- Fe8Al2Si (C2/m), (001) surface, 10.6 Å film: HSE06 (remark: doubtful: it includes the strain energy of another functional's geometry) surface energy σ 1.82 J m⁻²
- (10-10)-oriented Zr6CO2 surface (P-31m, No. 162), film thickness 19.5 Å: LDA workfunction 3.32 eV
- (001)-oriented Ti4PdS8 surface (I-4m2, No. 119), film thickness 9.9 Å: vdW-DF (remark: doubtful: it includes the strain energy of another functional's geometry) surface energy σ 0.35 J m⁻²
- (110)-oriented Ru2PtGa3 surface (P4/mmm, No. 123), film thickness 8.6 Å: r²SCAN workfunction 4.92 eV
- CaScTiPt2 (I-4m2, No. 119): HISS density of states N(E) averaged over approximately EF ± 0.2 eV 0.626 states/eV per atom
- Mg2Cd2HgTe5 (Imm2, No. 44): MS0 theoretical energy gap 1.29 eV
- Rb3LuF6 (C2/m), (010) surface, 13.1 Å film: r²SCAN electron affinity 1.22 eV
- InGaSe2 (Pmm2), sheet, 1 layer: vdW-DF2 ionization potential (IP) 6.18 eV
- RaPdO2 (Cmcm, No. 63), neutral O vacancy, supercell size: 32 atoms: r2SCANh (remark: doubtful) theoretical widest gap in the density of states around EF 1.103 eV
- sulfur trioxide (P2_1/c, No. 14), Fe at the S position, 1/8 substitution: rVV10 net spin magnetisation per cell 2 μB, largest local spin magnetic moment μ_spin 1.104 μB
- Sc6RuBi2 (P-62m, No. 189): BEEF-vdW density of states N(E) averaged over approximately EF ± 0.4 eV 1.045 states/eV per atom
- ZrWSi (Pnma, No. 62): r2SCAN-L (remark: doubtful: it includes the strain energy of another functional's geometry) formation energy from the elements -0.61 eV per atom